According to r2SCAN+rVV10, RuAgSn₄ (I4/mcm) has a calculated density of 8.97 g cm⁻³, a signed distance to the hull of all other phases (positive above) of 38 meV/atom, a cohesive energy of 4.03 eV atom⁻¹ and a density of states at the Fermi level of 0.38 per eV per atom.

At the r2SCAN meta-GGA level, Ba₂Lu₂O₅ (Ima2) shows a calculated density of 7.25 g cm⁻³, a signed distance to the hull of all other phases (positive above) of 39 meV/atom and a cohesive energy of 6.32 eV atom⁻¹.

According to r2SCAN meta-GGA, Ca₃Ga₂N₄ (C2/c) has a calculated density of 4.27 g cm⁻³, a signed distance to the hull of all other phases (positive above) of -36 meV/atom and a cohesive energy of 4.39 eV atom⁻¹. Experiment gives Ca3Ga2N4 (C2/c) a density of 4.211 g/cm³ (α, monoclinic, X-ray density).

At the r2SCAN meta-GGA level, Mo₇Tc (P4/mmm) shows a calculated density of 10.32 g cm⁻³, a signed distance to the hull of all other phases (positive above) of 19 meV/atom, a cohesive energy of 5.69 eV atom⁻¹ and a density of states at the Fermi level of 0.73 per eV per atom.

At the r2SCAN+rVV10 level, A-type Pr2O3 (P-3m1) shows a calculated density of 6.94 g cm⁻³ and a signed distance to the hull of all other phases (positive above) of -450 meV/atom. Measurements on Pr2O3 (P-3m1) find a density of 7.07 g/cm³ (hexagonal, printed as relative density).

At the r2SCAN+U+rVV10 level, Gd₂MoO₆ (C2/c) shows a calculated density of 7.17 g cm⁻³ and a signed distance to the hull of all other phases (positive above) of -58 meV/atom.

At the DFT (PBEsol) level, LaPd₅ (P6/mmm) shows a calculated density of 10.35 g cm⁻³, a signed distance to the hull of all other phases (positive above) of -22 meV/atom and a density of states at the Fermi level of 0.98 per eV per atom.

At the r2SCAN meta-GGA level, CaGa₉ZrO₁₅(BO₃) (P6₃/m) shows a calculated density of 5.71 g cm⁻³, a signed distance to the hull of all other phases (positive above) of 7 meV/atom and a cohesive energy of 5.41 eV atom⁻¹.

According to r2SCAN+rVV10, AgGe2Te3 (P-1) has a calculated density of 5.95 g cm⁻³, a signed distance to the hull of all other phases (positive above) of 47 meV/atom and a cohesive energy of 3.15 eV atom⁻¹.

According to r2SCAN meta-GGA, cubic perovskite BaNbO₃ has a calculated density of 6.70 g cm⁻³, a signed distance to the hull of all other phases (positive above) of -21 meV/atom and a cohesive energy of 6.51 eV atom⁻¹.

At the r2SCAN meta-GGA level, hexagonal Li3Sb (P63/mmc) shows a calculated density of 3.00 g cm⁻³, a signed distance to the hull of all other phases (positive above) of -84 meV/atom and a cohesive energy of 2.56 eV atom⁻¹. Experimentally, Li3Sb (P63/mmc) has a density of 2.98 g/cm³ (α, X-ray density).

At the r2SCAN+rVV10 level, SrPtSb₂ (Cmcm) shows a calculated density of 8.22 g cm⁻³, a signed distance to the hull of all other phases (positive above) of 54 meV/atom, a cohesive energy of 4.25 eV atom⁻¹ and a density of states at the Fermi level of 0.30 per eV per atom.

At the r2SCAN meta-GGA level, B20 RuGe (P213) shows a calculated density of 10.08 g cm⁻³, a signed distance to the hull of all other phases (positive above) of 8 meV/atom and a cohesive energy of 5.34 eV atom⁻¹.

According to r2SCAN meta-GGA, Cs₂Pt₃Se₄ (Fmmm) has a calculated density of 7.19 g cm⁻³, a signed distance to the hull of all other phases (positive above) of -18 meV/atom and a cohesive energy of 4.01 eV atom⁻¹.

At the r2SCAN meta-GGA level, Mg₅Ga₆ (Cmmm) shows a calculated density of 4.14 g cm⁻³, a signed distance to the hull of all other phases (positive above) of 31 meV/atom, a cohesive energy of 2.46 eV atom⁻¹ and a density of states at the Fermi level of 0.26 per eV per atom.

According to r2SCAN meta-GGA, MnFe₂Co₃ (P4/mmm) has a calculated density of 8.27 g cm⁻³, a signed distance to the hull of all other phases (positive above) of 2 meV/atom, a cohesive energy of 4.67 eV atom⁻¹ and a density of states at the Fermi level of 0.14 per eV per atom.

According to r2SCAN+rVV10, Cu₂CdSnSeS₃ (Cm) has a calculated density of 5.11 g cm⁻³, a signed distance to the hull of all other phases (positive above) of 19 meV/atom and a cohesive energy of 3.61 eV atom⁻¹.

At the rev-vdW-DF2 level, Mg₂AsN₃ (Cmc2₁) shows a calculated density of 3.77 g cm⁻³ and a signed distance to the hull of all other phases (positive above) of -101 meV/atom.

According to r2SCAN+rVV10, Cs₄Sb₂O₅ (Cm) has a calculated density of 4.90 g cm⁻³, a signed distance to the hull of all other phases (positive above) of 11 meV/atom and a cohesive energy of 3.78 eV atom⁻¹.

At the r2SCAN+rVV10 level, Ba₃AlP₃ (Cmce) shows a calculated density of 4.17 g cm⁻³, a signed distance to the hull of all other phases (positive above) of -35 meV/atom and a cohesive energy of 4.26 eV atom⁻¹.

At the r2SCAN meta-GGA level, rock-salt ZrC shows a calculated density of 6.55 g cm⁻³, a signed distance to the hull of all other phases (positive above) of -64 meV/atom, a cohesive energy of 7.65 eV atom⁻¹ and a density of states at the Fermi level of 0.13 per eV per atom. When it is measured, the density is 6.7 g/cm³ (fcc) and the cohesive energy is 1530 kJ/mol (B1).

According to r2SCAN meta-GGA, RbScS₂ (P6₃/mmc) has a calculated density of 3.32 g cm⁻³, a signed distance to the hull of all other phases (positive above) of -44 meV/atom and a cohesive energy of 4.67 eV atom⁻¹.

At the r2SCAN meta-GGA level, Mn₃Ni₉Ga₄ (Pm3̄m) shows a calculated density of 8.56 g cm⁻³, a signed distance to the hull of all other phases (positive above) of 23 meV/atom, a cohesive energy of 4.27 eV atom⁻¹ and a density of states at the Fermi level of 0.61 per eV per atom.

At the r2SCAN+rVV10 level, LaAsO4 (I41/a) shows a calculated density of 5.83 g cm⁻³, a signed distance to the hull of all other phases (positive above) of -203 meV/atom and a cohesive energy of 5.77 eV atom⁻¹.